{"formula": "hydroxylated monoclinic HfO₂(001) surface (7.6 bridging OH/nm²)", "case": "C atom (in C8H26N4Zr; bonded to 3 H and N; one of 8 alike) of reacted Zr(NMe2)4 (turned into C8H26N4Zr (with H2 from the slab, on O)), surface coverage 0.95 nm⁻²", "xc": "PBEsol ΔSCF on r2SCAN+rVV10 geometries", "remark": "not checked against measurements; other products may be lower", "shift in C 1s binding energy from C bonded to 3 H and N in gas-phase Zr(NMe2)4 (mean over 8 atoms) [eV]": 0.31}
{"formula": "uncovered (110) face of tungsten", "case": "C atom (bonded to H and 2 C, and to W of the surface; one of 4 alike) of intact adsorbed MgCp2, surface coverage 0.88 nm⁻²", "xc": "RPBE ΔSCF on r2SCAN+rVV10 geometries", "remark": "not checked against measurements; partly dissociated, with a bond stretched by over 18%", "core-level C 1s binding-energy shift (relative to C bonded to H, 2 C and Mg in gaseous MgCp2, after adding the adsorbate-free surface's work function) [eV]": -1.40}
{"formula": "uncovered (110) face of molybdenum", "case": "C atom (in C10H9Ni; bonded to H and 2 C, and to 3 Mo of the surface) of reacted NiCp2 (split into C10H9Ni (on Mo) and H (on Mo)), surface coverage 0.89 nm⁻²", "xc": "RPBE ΔSCF on r2SCAN+rVV10 geometries", "remark": "not checked against measurements; other products may be lower", "C 1s BE shift from C with 4 bonded H neighbors in CH₄ vapor (WF of the adsorbate-free surface added) [eV]": -1.88}
{"formula": "uncovered (111) face of copper", "case": "C atom (in CO; bonded to O, and to 3 Cu of the surface) of the adsorbed product of the step CCTBA → CO* + C11H10Co2O5* (CCTBA dissociates at its Co-C bond), surface coverage 1.14 nm⁻²", "xc": "r2SCAN ΔSCF on r2SCAN+rVV10 geometries", "remark": "not checked against measurements; the product may have lower forms", "core-level C 1s binding-energy shift (relative to C bonded to O and Co in gaseous CCTBA, a mean over 6 such atoms, after adding the adsorbate-free surface's work function) [eV]": -2.76, "initial-state part of the C 1s shift (relative to C bonded to O and Co in gaseous CCTBA, a mean over 6 such atoms, after adding the adsorbate-free surface's work function) [eV]": 0.39, "final-state (screening) part of the C 1s shift (relative to C bonded to O and Co in gaseous CCTBA, a mean over 6 such atoms, after adding the adsorbate-free surface's work function) [eV]": -3.15}
{"formula": "AlN (0001) face with adsorbed fluorine (F/top-layer Al atomic ratio = 0.75)", "case": "C atom (bonded to 3 H and Si; one of 2 alike) of intact adsorbed SiMe3(NMe2), surface coverage 1.00 nm⁻²", "xc": "r2SCAN ΔSCF on r2SCAN+rVV10 geometries", "remark": "not checked against measurements; the slab has an unscreened polarization field; a bond of the surface opens", "ΔBE(C 1s) vs. C bonded to 3 H and 1 Si in Me3SiNMe2(g) [eV]": 0.01, "initial-state contribution to the C 1s core-level shift relative to C bonded to 3 H and Si in gas-phase SiMe3(NMe2) [eV]": 0.93, "C 1s binding energy shift due to final-state screening (reference: carbon attached to 3 H and one Si in an isolated SiMe3(NMe2) molecule) [eV]": -0.92}
{"formula": "bare Co(0001)", "case": "C atom (bonded to H, 2 C and Ru; one of 4 alike) of intact adsorbed tricarbonyl(1,3-cyclohexadiene)ruthenium, coverage 1.19 per nm²", "xc": "r2SCAN ΔSCF on r2SCAN+rVV10 geometries", "remark": "not checked against measurements", "core-level C 1s binding-energy shift (relative to C bonded to H, 2 C and Ru in gaseous Ru(chd)(CO)3, a mean over 4 such atoms, after adding the adsorbate-free surface's work function) [eV]": -1.52, "initial-state part of the C 1s shift (relative to C bonded to H, 2 C and Ru in gaseous Ru(chd)(CO)3, a mean over 4 such atoms, after adding the adsorbate-free surface's work function) [eV]": 0.71, "final-state (screening) part of the C 1s shift (relative to C bonded to H, 2 C and Ru in gaseous Ru(chd)(CO)3, a mean over 4 such atoms, after adding the adsorbate-free surface's work function) [eV]": -2.23}
{"formula": "(0001)-oriented 4H-SiC with a single OH attached to every outermost silicon atom", "case": "C atom (in C8H25HfN4; bonded to 3 H and N; one of 8 alike) of reacted Hf(NMe2)4 (turned into C8H25HfN4 (with H from the slab, on O)), surface coverage 1.02 nm⁻²", "xc": "HSE06 ΔSCF on r2SCAN+rVV10 geometries", "remark": "not checked against measurements; an idealized termination; other products may be lower", "core-level shift of C 1s, referenced to C bonded to 3 H and N in isolated Hf(NMe2)4, mean of 8 such atoms [eV]": -0.39}
{"formula": "hydroxylated anatase TiO2(001), with 4.7 terminal OH per nm²", "case": "C atom (in C2H8NOTi; bonded to 3 H and N; one of 2 alike) of the adsorbed product of the step (O)2Ti(NMe2)2* + H2O → (O)2Ti(NMe2)(OH)* + HNMe2 (earlier: Ti(NMe2)4 binds at O-H and loses NMe2 as HNMe2, then the grafted group loses NMe2 as HNMe2 to another O-H), coverage 0.78 per nm²", "xc": "HSE06 ΔSCF on r2SCAN+rVV10 geometries", "remark": "not checked against measurements; the real surface's full reconstruction is left out; one NMe2 had taken a further hydrogen beforehand, which the equation doesn't show; the product may have lower forms", "C 1s BE shift, ref. C bonded to 3 H and N in gaseous Ti(NMe2)4, averaged over 8 such atoms [eV]": 1.39}
{"formula": "amorphous SiO2 with 4.1 F per nm²", "case": "C atom (bonded to 3 H and N; C-N 1.45 Å; one of 3 alike) of intact adsorbed Hf(NEtMe)4, coverage 0.69 per nm²", "xc": "PBEsol ΔSCF on r2SCAN+rVV10 geometries", "remark": "not checked against measurements; one small patch, and a learned potential made the glass; the surface is metastable, as it has a lower form", "core-level C 1s binding-energy shift relative to C bonded to 3 H and N in gaseous Hf(NEtMe)4, a mean over 4 such atoms [eV]": 0.50}
{"formula": "uncovered (110) face of tantalum", "case": "C atom (in C2H5Al; bonded to 3 H and Al) of reacted AlMe3 (split into C2H5Al (on Ta), H (on Ta) and CH3 (on Ta)), surface coverage 0.81 nm⁻²", "xc": "r2SCAN ΔSCF on r2SCAN+rVV10 geometries", "remark": "not checked against measurements; other products may be lower; a charge-transfer final state, so the main line may lie higher", "vacuum-referenced C 1s BE shift (adsorbate-free substrate's work function added) from the vapor-phase AlMe3 value for C with bonds to 3 H and Al [eV]": -1.07, "final-state (screening) part of the C 1s shift (relative to C bonded to 3 H and Al in gaseous AlMe3, after adding the adsorbate-free surface's work function) [eV]": -2.04}
{"formula": "NH₂/NH-terminated β-Si₃N₄(0001) with 6.0 NH₂ nm⁻² and 6.0 NH nm⁻²", "case": "C atom (in a molecule with no bond to the surface; bonded to O and 3 C; C-O 1.43 Å, C-C 1.52 to 1.53 Å; one of 3 alike) of intact adsorbed Hf(OtBu)4, surface coverage 0.67 nm⁻²", "xc": "r2SCAN ΔSCF on r2SCAN+rVV10 geometries", "remark": "not checked against measurements", "core-level C 1s binding-energy shift (relative to C bonded to O and 3 C in gaseous Hf(OtBu)4) [eV]": -0.67, "initial-state part of the C 1s shift (relative to C bonded to O and 3 C in gaseous Hf(OtBu)4) [eV]": 0.10, "final-state (screening) part of the C 1s shift (relative to C bonded to O and 3 C in gaseous Hf(OtBu)4) [eV]": -0.77}
{"formula": "Ru(0001)-(2×2) with 0.25 ML of O in hcp sites", "case": "C atom (in C6H6, which has no bond to the surface; bonded to H and 2 C; one of 6 alike) of reacted (benzene)(1,3-cyclohexadiene)ruthenium (split into C6H8Ru (on O and Ru) and C6H6 (with no bond to the surface)), surface coverage 0.99 nm⁻²", "xc": "RPBE ΔSCF on r2SCAN+rVV10 geometries", "remark": "not checked against measurements; other products may be lower; a charge-transfer final state, so the main line may lie higher", "core-level C 1s binding-energy shift (relative to C bonded to H, 2 C and Ru in gaseous Ru(C6H6)(chd), a mean over 6 such atoms, after adding the adsorbate-free surface's work function) [eV]": -1.03}
{"formula": "amorphous Al2O3 with 7.2 OH per nm²", "case": "C atom (in a molecule with no bond to the surface; bonded to H, 2 C and Ru; C-C 1.42 to 1.43 Å, C-Ru 2.19 Å; one of 2 alike) of intact adsorbed tricarbonyl(1,3-cyclohexadiene)ruthenium, coverage 0.90 per nm²", "xc": "PBEsol ΔSCF on r2SCAN+rVV10 geometries", "remark": "not checked against measurements; one small patch, and a learned potential made the glass; the surface is metastable, as it has a lower form", "core-level C 1s binding-energy shift (relative to C bonded to H, 2 C and Ru in gaseous Ru(chd)(CO)3, C-C 1.41 to 1.43 Å, C-Ru 2.19 Å) [eV]": -0.30}
{"formula": "Si(100)-(2×1), with one OH and one H on each dimer, and every OH on the same side of the row", "case": "C atom (in a molecule with no bond to the surface; bonded to 2 H, O and C) of intact adsorbed SiMe3(OEt), coverage 0.85 per nm²", "xc": "r2SCAN ΔSCF on r2SCAN+rVV10 geometries", "remark": "not checked against measurements; the surface is metastable, as it has a lower form", "core-level C 1s binding-energy shift (relative to C bonded to 2 H, O and C in gaseous SiMe3(OEt)) [eV]": -0.24, "initial-state part of the C 1s shift (relative to C bonded to 2 H, O and C in gaseous SiMe3(OEt)) [eV]": 0.99, "final-state (screening) part of the C 1s shift (relative to C bonded to 2 H, O and C in gaseous SiMe3(OEt)) [eV]": -1.23}
{"formula": "pristine MgO (100) facet", "case": "C atom (bonded to 3 H and N; one of 8 alike) of intact adsorbed Ti(NMe2)4, surface coverage 0.71 nm⁻²", "xc": "PBEsol ΔSCF on r2SCAN+rVV10 geometries", "remark": "not checked against measurements", "C 1s BE shift, ref. C bonded to 3 H and N in gaseous Ti(NMe2)4, averaged over 8 such atoms [eV]": -0.70}
{"formula": "HZO", "sg": "Pc, #7", "case": "tantalum dopant on a hafnium site neighboring a carbon dopant on an oxygen site, polar orthorhombic phase, Hf and Zr in alternate (001) planes, charge -1, on the O site with 2 Hf at 2.12 to 2.24 Å and 2 Zr at 2.15 to 2.26 Å, atom: C with 1 Ta at 1.94 Å, 2 Zr at 2.15 to 2.22 Å and 1 Hf at 2.22 Å, part of the defect", "xc": "r2SCAN ΔSCF", "remark": "such values missed their lab check", "C 1s XPS chemical shift vs. C on the O site (q = -2) [eV]": 0.67, "initial-state term of ΔEB(C 1s) (reference: C on the O site, defect charge -2) [eV]": 0.65, "final-state contribution to the C 1s core-level shift relative to C on the O site in charge state -2 [eV]": 0.02}
{"formula": "bare θ-TaN(0001), ending in Ta", "case": "C atom (in C2H6Si; bonded to 3 H and Si) of reacted SiMe3Cl (split into C2H6Si (on Ta), CH3 (on Ta) and Cl (on Ta)), surface coverage 1.12 nm⁻²", "xc": "r2SCAN ΔSCF on r2SCAN+rVV10 geometries", "remark": "not checked against measurements; the surface is metastable, as it has a lower form; other products may be lower", "vacuum-referenced C 1s binding-energy shift (work function of the adsorbate-free surface added) vs. C bonded to 3 H and Si in gas-phase trimethylsilyl chloride [eV]": -0.94, "initial-state part of the C 1s shift (relative to C bonded to 3 H and Si in gaseous SiMe3Cl, after adding the adsorbate-free surface's work function) [eV]": 1.36, "final-state (screening) part of the C 1s shift (relative to C bonded to 3 H and Si in gaseous SiMe3Cl, after adding the adsorbate-free surface's work function) [eV]": -2.30}
{"formula": "clean bixbyite In₂O₃(111) surface", "case": "C atom (in C5H7O2; bonded to O and 2 C; one of 2 alike) of reacted acetylacetone (enol) (split into C5H7O2 (on In) and H (on O)), surface coverage 0.56 nm⁻²", "xc": "HSE06 ΔSCF on r2SCAN+rVV10 geometries", "remark": "not checked against measurements; other products may be lower; less sure, as electrons probably drifted into a level that the hole pulls down", "core-level C 1s binding-energy shift relative to C bonded to O and 2 C in gaseous Hacac, C-O 1.25 Å, C-C 1.43 to 1.50 Å [eV]": -0.57}
{"formula": "Si₀.₅Ge₀.₅(100) slab with one Si-bound OH and one Ge-bound H per dimer, alternating between the two sides of the row", "case": "C atom (in C2H5Zn; bonded to 3 H and C) of the adsorbed product of the step O-H* + ZnEt2 → O-ZnEt* + C2H6, surface coverage 0.82 nm⁻²", "xc": "HSE06 ΔSCF on r2SCAN+rVV10 geometries", "remark": "not checked against measurements; one random arrangement of the alloy; the product may have lower forms", "carbon 1s binding-energy shift relative to gas-phase Zn(C2H5)2 C bonded to 3 H and C [eV]": -0.64}
{"formula": "uncovered (111) face of iridium", "case": "C atom (in C2H6N; bonded to 3 H and N; one of 2 alike) of the adsorbed product of the step Ta(NMe2)5 → Ta(NMe2)4* + NMe2*, surface coverage 0.98 nm⁻²", "xc": "PBEsol ΔSCF on r2SCAN+rVV10 geometries", "remark": "not checked against measurements; the product may have lower forms", "C 1s BE shift (adsorbate-free surface WF added, ref. C bonded to 3 H and N in PDMAT gas) [eV]": -0.08}
{"formula": "SiO₂/4H-SiC stack with (0001) and (000-1) interfaces", "case": "C atom (bonded to 1 H at 1.09 Å and 3 Si at 1.85 to 1.86 Å; bonded to the added H; 3.9 Å into the 4H-SiC from the interface at the Si face (0001) of 4H-SiC) at a Si vacancy with added 2 H (charge -2; 3.4 Å into the 4H-SiC from the interface at the Si face (0001) of 4H-SiC) in a stack", "xc": "r2SCAN ΔSCF on HSE06 geometries", "remark": "atoms' shifts narrowly missed their lab check; one small model of the interface", "C 1s core-level shift (CLS) referenced to the average binding energy inside the 4H-SiC with the defect absent [eV]": -0.99}
{"formula": "pristine NiAl (110) facet", "case": "C atom (bonded to 2 H and 2 C; one of 2 alike) of intact adsorbed BuSH, surface coverage 1.08 nm⁻²", "xc": "RPBE ΔSCF on r2SCAN+rVV10 geometries", "remark": "not checked against measurements; the hole is probably overscreened in this small cell", "core-level C 1s binding-energy shift (relative to C bonded to 2 H and 2 C in gaseous BuSH, the lower in binding energy of 2 such, after adding the adsorbate-free surface's work function) [eV]": -0.82}
{"formula": "uncovered (111) face of aluminum", "case": "C atom (in C6MoO5; bonded to Mo, and to 3 Al of the surface) of reacted Mo(CO)6 (split into C6MoO5 (on Al) and O (on Al)), surface coverage 0.91 nm⁻²", "xc": "RPBE ΔSCF on r2SCAN+rVV10 geometries", "remark": "not checked against measurements; other products may be lower", "C 1s core-level shift (work function of the adsorbate-free surface added) with respect to C bound to O and Mo in gaseous molybdenum hexacarbonyl [eV]": -7.52}
{"formula": "bare NiSi (010) substrate (Pnma axes, b < a, c)", "case": "C atom (bonded to N and 3 C) of intact adsorbed tBuNH2, surface coverage 0.89 nm⁻²", "xc": "RPBE ΔSCF on r2SCAN+rVV10 geometries", "remark": "not checked against measurements; the thin slab distorts; the surface is metastable, as it has a lower form; the hole is probably overscreened in this small cell", "core-level C 1s binding-energy shift (relative to C bonded to N and 3 C in gaseous tBuNH2, after adding the adsorbate-free surface's work function) [eV]": 0.12}
{"formula": "bare Ge(100), with buckled dimers (p(2×2))", "case": "C atom (in C5H5; bonded to H and 2 C; C-C 1.36 to 1.45 Å; one of 2 alike) of the adsorbed product of the step MgCp2 → Mg(C5H5)* + C5H5*, coverage 0.78 per nm²", "xc": "HSE06 ΔSCF on r2SCAN+rVV10 geometries", "remark": "not checked against measurements; the product may have lower forms", "carbon 1s core-electron binding energy shift (ΔCEBE) relative to the C site bonded to H, 2 C and Mg in a free magnesocene molecule [eV]": -1.09}